First-principles data

formula & symmetry & system & method & remark & result \\
\hline
NaO2Cl & C2/c & (100) surface, 14.5 Å film & HSE12 & - & ionization energy 6.51 eV \\
TiS$_2$ & I4$_1$/amd, no. 141 & Sb$_\text{Ti}$ center, on 1 of 8 sublattice sites & MACE-MPA-0 (machine-learned potential) & - & substitution energy 3.30 eV \\
Sc4In2O & I4/mmm & (001) surface, 15.1 Å film & r²SCAN+D3(BJ)-ATM & doubtful & work function 3.56 eV \\
ZrTi3CrC5 & R3m & neutral Zr vacancy, 40-atom cell & PBEsol & - & density of states within about 0.4 eV of the Fermi level 0.386 states/eV per atom \\
Sr3CoC3N3 & P63/m & - & Hartree-Fock & - & calculated widest gap near the Fermi level 5.935 eV; calculated gap between filled and empty levels 5.935 eV \\
LaYIrGa & Amm2 & - & r²SCAN+SOC & - & formation energy -0.75 eV/atom \\
TaNb$_3$Ru$_2$ & Amm2, no. 38 & - & optB86b-vdW & - & volume 16.5 Å³/atom \\
MnAu$_2$Sn$_6$ & Immm, no. 71 & (001) surface, t$_{film}$ = 14.3 Å & optB86b-vdW & - & spin polarisation near the Fermi level -27.74 %; largest spin moment on one atom 2.365 μB \\
Au$_5$Ag$_4$Zn$_4$ & P$\bar{1}$, no. 2 & Au$_\text{i}^{0}$ center, calculated in a cell of 26 atoms & r²SCAN & doubtful: the cell, or its vacuum, may be too small for this result & largest shift of a host atom 0.823 Å \\
Mg$_2$HfSnO$_6$ & R3, no. 146 & Lu$_\text{Hf}$ center, on 1 of 4 sublattice sites & r²SCAN & - & net spin moment of the cell 1 μB; largest spin moment on one atom 0.103 μB \\
IrPt$_3$ & Pm$\bar{3}$m, no. 221 & Ni$_\text{Ir}$ center, on 1 of 8 sublattice sites & LDA & - & density of states within about 0.4 eV of the Fermi level 1.472 states/eV per atom \\
YSc$_2$Cu & Cmcm, no. 63 & - & PBEsol & - & volume 22.2 Å³/atom \\
cubic Zr2C & Fd-3m & (001) surface, 9.3 Å film & PBEsol & - & work function 3.55 eV \\
RbK5As2 & P3m1 & - & PET-OMAD-S (machine-learned potential) & - & bulk modulus 13 GPa \\
Sc$_3$Ga & P6$_3$/mmc, no. 194 & - & r²SCAN+SOC & - & formation energy -0.37 eV/atom \\
gray As & R$\bar{3}$m, no. 166 & 2D form, N = 2 layers & r²SCAN+D3(BJ) & doubtful & cleavage energy 0.44 J/m2 \\
rhombohedral β-CuCNS & - & Ti$_\text{Cu}$ center, on 1 of 16 sublattice sites & r²SCAN & - & net spin moment of the cell 3 μB; largest spin moment on one atom 1.428 μB \\
TiMo$_3$S$_5$Se$_3$ & Cm, no. 8 & As$_\text{Se}$ center (site 2 of 3), on 1 of 6 sublattice sites & rVV10 & - & density of states within about 0.4 eV of the Fermi level 0.554 states/eV per atom \\
Tl2RuCl2Br4 & C2/m & (001) surface, 11.7 Å film & HISS & doubtful: it includes the strain energy of another functional's geometry & surface energy 0.05 J/m2 \\
LaAg$_3$In$_2$ & P6$_3$/mmc, no. 194 & (10$\bar{1}$0) surface, t$_{film}$ = 8.3 Å & PET-OMAD-S (machine-learned potential) & - & surface energy 0.90 J/m2 \\
L12 TaIr$_3$ & Pm$\bar{3}$m, no. 221 & - & PBEsol & - & density of states within about 0.4 eV of the Fermi level 0.398 states/eV per atom; shear modulus (Hill average) 230.2 GPa; Young's modulus (Hill average) 569.0 GPa; elastic constant C11 588.9 GPa; elastic constant C12 244.4 GPa; elastic constant C44 279.4 GPa \\
SrSiAs$_2$ & - & slab model of the (110) surface, ca. 10 Å thick, in the ordered crystal's own setting, outermost As sites occupied by Bi & PBEsol & - & calculated smallest direct gap 1.052 eV \\
Sc$_2$RhPd & P4/mmm, no. 123 & Li$_\text{Pd}$ center, on 1 of 8 sublattice sites & r²SCAN & - & lattice constant a 3.226 Å; lattice constant c 6.632 Å; mean distance from the doped site to its 14 nearest neighbours 3.032 Å; change in volume per atom 0.324 % \\
Ca$_2$RuNiGe$_2$ & P$\bar{4}$m2, no. 115 & Ge$_\text{Ca}^{0}$ center, calculated in a cell of 24 atoms & BLYP & - & density of states within about 0.4 eV of the Fermi level 0.605 states/eV per atom \\
Y$_2$CoAl & P4/mmm, no. 123 & Ge$_\text{Al}$ center, on 1 of 8 sublattice sites & r²SCAN & - & substitution energy -0.72 eV \\
Mg$_2$IrCuO$_6$ & R3, no. 146 & - & HSEsol & - & density of states within about 0.4 eV of the Fermi level 0.406 states/eV per atom \\
Ca$_4$HfNb$_3$N$_8$ & R$\bar{3}$m, no. 166 & H$_\text{i}^{0}$ center, 32-atom supercell, referenced to the pure elements & r²SCAN+SOC & doubtful: it includes the strain energy of another functional's geometry & formation energy 1.10 eV \\
Mo2CrPdN & P4/mmm & - & HSE06 & doubtful & calculated band gap 0.00 eV \\
MnPd$_2$In & Fm$\bar{3}$m, no. 225 & - & HSE06 & - & calculated band gap 0.00 eV \\
NaGdCoWO$_6$ & P2$_1$, no. 4 & - & PBEsol & - & lattice constant a 5.340 Å; lattice constant b 5.484 Å; lattice constant c 7.722 Å \\
MnIr$_2$Ga$_4$ & C2/m, no. 12 & - & HSE06 & - & volume 15.3 Å³/atom \\
Nb$_4$V$_2$C$_3$ & - & slab model of the (10$\bar{1}$0) surface, thickness ≈ 9 Å, indexed as {11-20} in the underlying hexagonal cell, Hf substituted for the outermost Nb & HSE06 & - & calculated band gap 0.00 eV \\